When the reaction [C2H3O2]* + Hf(NEtMe)4 → NEtMe* + [C2H3O2]Hf(NEtMe)3 (Hf(NEtMe)4 = tetrakis(ethylmethylamido)hafnium) at a full inhibitor layer of acetic acid (bound by AcOH + OH* → C2H3O2* + H2O; 3.4 per nm²), less one molecule per cell, on a-SiO2 slab with 4.1 surface OH per nm² (surface cell area 1.45 nm², p = 10 Pa) is calculated with transition-state theory on optB88-vdW//r2SCAN+rVV10 (remark: not checked against measurements; from a constrained structure, not a true saddle; one patch of a glass that a learned potential made; the slab has a lower form; with estimated vibrations), the common logarithm of the forward reaction rate coefficient (per second, from the adsorbed state) at 250 °C is 7.3.
We ran transition-state theory on HSE06-D3(BJ)//r2SCAN+rVV10 on the reaction Ru(cymene)(chd) → Ru(cymene)* + chd (Ru(cymene)(chd) = (1,3-cyclohexadiene)(p-cymene)ruthenium) on OH/NH-covered β-Si3N4(0001), with 6.0 OH nm⁻² and 6.0 NH nm⁻² (surface cell area 1.50 nm², p = 10 Pa) (remark: r2SCAN+rVV10 missed its lab check on sticking probabilities; a lower path may exist; from a constrained structure, not a true saddle; the slab has a lower form; with estimated vibrations) and found that its common logarithm of the forward reaction rate coefficient (per second, from the adsorbed state) at 250 °C is -17.6.
We ran transition-state theory on rev-vdW-DF2//r2SCAN+rVV10 on the reaction O-[C4H12NSi]* + Mo(NtBu)2(NMe2)2 → O-Mo(NtBu)2(NMe2)* + [C4H12NSi]NMe2 (Mo(NtBu)2(NMe2)2 = bis(tert-butylimido)bis(dimethylamido)molybdenum) at a full inhibitor layer of bis(dimethylamino)dimethylsilane (bound by SiMe2(NMe2)2 + H* → SiC4H12N* + C2H7N; 1.8 per nm²) on amorphous Al2O3 with 7.2 OH per nm² (1.11 nm² cell, gas at 10 Pa) (remark: not checked against measurements; a higher saddle may lie on the way; an unconfirmed saddle; crowded by its periodic images; one patch of a glass that a learned potential made; the slab has a lower form; with estimated vibrations) and found that its common logarithm of the forward reaction rate coefficient (per second, from the adsorbed state) at 250 °C is -23.7.